1. SrCoHgGa2 intermetallic (No. 123): DFT-LDA formation energy from the elements -0.36 eV/atom
2. Hf8Mo intermetallic (No. 139): r²SCAN volume per atom 21.5 Å³ per atom
3. Mo3Co3Pt intermetallic (No. 160), at p = 8 GPa: PBEsol+DMFT largest long-lived d-shell local moment in the paramagnetic state 0.503 Bohr magnetons, max. instantaneous d moment 1.755 Bohr magnetons, quasiparticle mass enhancement 1.575
4. Bi2AsSe2 (C2/m), at 6 GPa: SCAN+rVV10 volume per atom 24.7 Å³ per atom
5. Al2Ga4PSb5 (No. 146), under biaxial strain of -4.5% in the (10-10) plane: HSE calculated minimum vertical band gap 0.397 eV, strain energy per atom 45.72 meV atom⁻¹, avg. in-plane stress (+ = tension) -5.819 GPa
6. C7H6N4O (P-1): PBE0 calculated bandgap 3.62 eV
7. MnFe2Ni8 (C2/m), +1.2% uniaxial strain along [100]: MEAM (force field) strain energy per atom 0.890 meV atom⁻¹, longitudinal stress in uniaxial tension (+) or compression (−) 2.083 GPa
8. β-mercury(II) sulfide, under biaxial strain of +0.75% in the (001) plane: GGA-PBEsol strain energy per atom 0.310 meV atom⁻¹, avg. in-plane stress (+ = tension) 0.290 GPa
9. Co3Si (P63/mmc), +3% uniaxial strain along [0001]: PET-OMAD-S (machine-learned potential) strain energy per atom 10.92 meV atom⁻¹, longitudinal stress in uniaxial tension (+) or compression (−) 11.35 GPa
10. lithium silver fluoride (Li2AgF3) (No. 164): DFT-LDA (remark: doubtful) directional harmonic mean hole mass ⟨1/mh*⟩⁻¹ 2.068 m0
11. YLu2Au3 intermetallic (No. 123): mBEEF (remark: doubtful: it includes the strain energy of another functional's geometry) formation energy from the elements -1.03 eV/atom
12. Ag3LiNaKP2 (No. 160): SOGGA11-X calculated minimum vertical band gap 2.668 eV, 50th-percentile optical transition energy 5.177 eV
13. Mg2SiS4 (No. 164): GGA-PBEsol elastic stiffness c13 32.71 GPa, elastic stiffness c33 146.1 GPa, elastic stiffness c44 28.90 GPa, VRH Poisson's ratio 0.291, polycrystalline longitudinal sound velocity 6.138 km s⁻¹, aggregate shear-wave velocity VS 3.334 km s⁻¹
14. YNi3Al2 intermetallic (No. 65): PET-OMat-S (machine-learned potential) formation energy from the elements -0.60 eV/atom
15. ordered NbVS2.5Se1.5 (No. 156), at p = 3 GPa: TASK density of states within about 0.4 eV of the Fermi energy 0.493 states/eV per atom, spin polarization near the Fermi level 49.59 %, highest spin magnetic moment among all atomic sites 1.464 Bohr magnetons
16. CoNiCu3Al5 intermetallic (No. 99): MACE-MPA-0 (machine-learned potential) (remark: without LO-TO splitting) highest-frequency Γ mode without LO–TO splitting 345 cm-1
17. strontium tantalum niobium oxide (SrTa2Nb2O11) (No. 8): rSCAN calculated minimum vertical band gap 3.735 eV
18. ZrCo5 intermetallic (No. 191): r²SCAN (remark: without LO-TO splitting) highest-frequency Γ mode without LO–TO splitting 326 cm-1
19. CdZnTe2 (Aem2): GGA-PBEsol energy relative to the I-42d ordering 2.247 meV atom⁻¹
20. Pb2Cd3SeTe4 (I4mm), at 6 GPa: GGA-PBEsol volume per atom 26.2 Å³ per atom
21. copper tin chloride (CuSnCl3) (No. 6): HSE volume per atom 29.5 Å³ per atom
22. thallium iron chloride (TlFeCl6) (No. 148): B3PW91 highest spin magnetic moment among all atomic sites 4.028 Bohr magnetons
23. Lu4Pd5In intermetallic (No. 123): r²SCAN formation energy from the elements -0.89 eV/atom
24. strontium zinc oxide (Sr3ZnO4) (No. 221): MACE-MPA-0 (machine-learned potential) (remark: without LO-TO splitting) highest-frequency Γ mode without LO–TO splitting 338 cm-1